First-principles data

Within r²SCAN+rVV10, the (010) surface of Cu3HgS8 [C2/m] is found to have a surface energy σ of 0.6 J m⁻². The (11-20) surface of Ti3Se4 [P63/m] was studied in r²SCAN, where its surface energy σ equals 0.5 J m⁻².